Calculated properties

the gas-phase oxidative addition Ir(Me-amd)(CO)2 + H2O → IrH(Me-amd)(OH)(CO)2, Me-amd: N,N'-dimethylacetamidinate / PBE0-D3(BJ)//ωB97X-D3(BJ) (remark: the same calculation in ωB97M-V missed its lab check on activation energies) / H(TS) − H(separated reactants) at 298 K on the singlet (S = 0) surface: 150.2 kJ/mol
amorphous In-Ga-Zn oxide (In:Ga:Zn = 2:3:1), O atom (bonded to 2 Ga and 1 Zn; 2.57 Å from the defect) at an O vacancy holding one H (charge +1; as H on metal; the missing O was bonded to 1 In and 2 Ga; nearest metals Ga at 1.6 Å, In at 2.5 Å, Ga at 2.8 Å, Ga at 2.8 Å and In at 3.2 Å) / r²SCAN (remark: not checked against measurements; a learned potential made the glass; includes a lasting rearrangement of the glass; without the cell's charged background, about 0.2 eV higher per unit of positive charge; with the core hole its sign may differ) / initial-state O 1s core-level binding energy shift relative to the O average in the defect-free film: 0.51 eV / initial-state contribution to the O 1s binding energy shift, referenced to the same atom with no defect present: -0.21 eV
C2H6 adsorption complex on clean Ti(0001), associative (non-dissociative) adsorption at 0.84 nm⁻² / r²SCAN+rVV10 (remark: this method missed its lab check; the slab's magnetism is unchecked; the slab's magnetism is probably much exaggerated) / electronic adsorption energy ΔE_ads, exothermic negative: -0.23 eV
In-Ga-O in the amorphous phase (In:Ga at. ratio 1:2), O atom (bonded to 2 In and 1 Ga; 3.84 Å from the defect) at interstitial H (charge +1; as a hydroxyl; nearest metals Ga at 2.3 Å, In at 2.6 Å, In at 2.6 Å, Ga at 2.7 Å and Ga at 2.7 Å) / HSE06 on r²SCAN geometries (remark: such values missed their lab check; a learned potential made the glass) / electric quadrupole coupling constant C_Q of the O-17 nucleus: 4.43 MHz